Simulation summary

r2SCAN+rVV10 gives a ferroelectric Pca2_1 Hf<sub>0.5</sub>Zr<sub>0.5</sub>O<sub>2</sub>(001) film sandwiched between Mo(110) electrodes under short-circuit conditions (8 cation planes thick, ordered alloy, bcc Mo strained to fit the film, abrupt single-domain model, polarization counted from cubic fluorite, with 1 O removed for each outermost cation at its top interface, polarized away from the top interface, planes counted from the interface that the polarization points away from) (remark: not checked against measurements) a layer-projected DOS at the Fermi energy, cation layer 7 of 0.0077 per eV per cation and a layer-projected DOS at the Fermi energy, cation layer 8 of 0.15 per eV per cation. r2SCAN+rVV10 gives a ferroelectric Pca2_1 ZrO<sub>2</sub>(001) film sandwiched between Mo(110) electrodes under short-circuit conditions (8 cation planes thick, bcc Mo strained to fit the film, abrupt single-domain model, polarization counted from cubic fluorite, planes counted from the interface that the polarization points away from) (remark: not checked against measurements) a layer-projected DOS at the Fermi energy, cation layer 7 of 0.0076 per eV per cation and a layer-projected DOS at the Fermi energy, cation layer 8 of 0.15 per eV per cation. r2SCAN+rVV10 predicts that a shorted capacitor of tetragonal (P4mm) PbTiO3 (001) between Pt(001) electrodes (17 cation planes thick, ending in TiO2, fcc Pt strained to fit the film, abrupt single-domain model, with Nb in place of all the outermost cations at its top interface, polarized away from the top interface, planes counted from the interface that the polarization points away from) (remark: not checked against measurements) has a layer-projected DOS at the Fermi energy, cation layer 7 of 5.2e-06 per eV per cation, a layer-projected DOS at the Fermi energy, cation layer 8 of 5.7e-07 per eV per cation, a layer-projected DOS at the Fermi energy, cation layer 9 of 1.4e-06 per eV per cation, a layer-projected DOS at the Fermi energy, cation layer 10 of 3.1e-06 per eV per cation, a layer-projected DOS at the Fermi energy, cation layer 11 of 2.7e-05 per eV per cation and a layer-projected DOS at the Fermi energy, cation layer 12 of 3.9e-05 per eV per cation. r2SCAN+rVV10 predicts that a short-circuited Pt(001)/BaTiO<sub>3</sub>(001)/Pt(001) capacitor with a tetragonal P4mm film (17 cation planes thick, ending in BaO, fcc Pt strained to fit the film, abrupt single-domain model, planes counted from the interface that the polarization points away from) (remark: not checked against measurements) has a layer-projected DOS at the Fermi energy, cation layer 7 of 7.9e-07 per eV per cation, a layer-projected DOS at the Fermi energy, cation layer 8 of 8.7e-06 per eV per cation, a layer-projected DOS at the Fermi energy, cation layer 9 of 5.8e-08 per eV per cation, a layer-projected DOS at the Fermi energy, cation layer 10 of 2.7e-06 per eV per cation, a layer-projected DOS at the Fermi energy, cation layer 11 of 4.1e-08 per eV per cation and a layer-projected DOS at the Fermi energy, cation layer 12 of 2.4e-05 per eV per cation. r2SCAN+rVV10 gives a shorted capacitor of polar (Pca21) Hf0.5Zr0.5O2 (001) between Ti-ended TiN(111) electrodes (8 cation planes thick, ordered alloy, rock-salt TiN strained to fit the film, abrupt single-domain model, polarization counted from cubic fluorite, with 1/2 O removed for each outermost cation at its top interface, polarized away from the top interface, planes counted from the interface that the polarization points away from) (remark: not checked against measurements; the film became distorted at an interface) a layer-projected DOS at the Fermi energy, cation layer 7 of 0.057 per eV per cation and a layer-projected DOS at the Fermi energy, cation layer 8 of 0.33 per eV per cation. r2SCAN+rVV10 predicts that a P4mm BaTiO<sub>3</sub>(001) slab between two RuO<sub>2</sub>-terminated SrRuO<sub>3</sub>(001) electrodes held at the same potential (17 cation planes thick, ending in BaO, cubic perovskite SrRuO3 strained to fit the film, abrupt single-domain model, with Ca in place of all the outermost cations at its top interface, polarized toward the top interface, planes counted from the interface that the polarization points away from) (remark: not checked against measurements) has a layer-projected DOS at the Fermi energy, cation layer 7 of 7.8e-07 per eV per cation, a layer-projected DOS at the Fermi energy, cation layer 8 of 1.1e-06 per eV per cation, a layer-projected DOS at the Fermi energy, cation layer 9 of 1.5e-07 per eV per cation, a layer-projected DOS at the Fermi energy, cation layer 10 of 1.8e-05 per eV per cation, a layer-projected DOS at the Fermi energy, cation layer 11 of 1.9e-06 per eV per cation and a layer-projected DOS at the Fermi energy, cation layer 12 of 0.00031 per eV per cation. r2SCAN+rVV10 predicts that a wurtzite-phase AlN (0001) layer between two grounded Si-terminated NiSi<sub>2</sub> (001) contacts (8 cation planes thick, fluorite-type NiSi2 strained to fit the film, abrupt single-domain model, planes counted from the interface that the polarization points away from) (remark: not checked against measurements; an electrode reconstructed) has a layer-projected DOS at the Fermi energy, cation layer 7 of 0.00097 per eV per cation and a layer-projected DOS at the Fermi energy, cation layer 8 of 0.0096 per eV per cation. r2SCAN+rVV10 predicts that a shorted MIM structure with nickel-terminated NiAl(001) plates and a (001)-oriented P4mm PbTiO<sub>3</sub> insulator (abrupt interfaces, CsCl-type NiAl strained to match a single-domain, PbO-terminated film of 17 cation planes, numbered from the film face carrying negative bound charge) (remark: not checked against measurements) has a layer-projected DOS at the Fermi energy, cation layer 7 of 2.7e-06 per eV per cation, a layer-projected DOS at the Fermi energy, cation layer 8 of 2.1e-06 per eV per cation, a layer-projected DOS at the Fermi energy, cation layer 9 of 2.4e-07 per eV per cation, a layer-projected DOS at the Fermi energy, cation layer 10 of 2.1e-06 per eV per cation, a layer-projected DOS at the Fermi energy, cation layer 11 of 1.2e-06 per eV per cation and a layer-projected DOS at the Fermi energy, cation layer 12 of 3.5e-05 per eV per cation.